When the (1 1 0) face of Ta₃Mo₄Cr in #123 (8.9 Å film) is calculated with HSEsol, the theoretical band gap is 0.00 eV.
We ran DFT-HSE06 on Y8ZnAl2 in C2/m (remark: doubtful: it includes the strain energy of another functional's geometry) and found that its formation energy is -0.24 eV per atom.
When a neutral Mn_Si center in MnPd₅Si in #123 (28-atom cell) is calculated with DFT-r2SCAN, the mean outward shift of the defect site's first shell of neighbours is 0.071 Å and the largest shift of a host atom is 0.071 Å.
We ran DFT (LDA) on IrSnSe in #14 and found that its hole mass (harmonic mean over directions) is 0.342 m_e.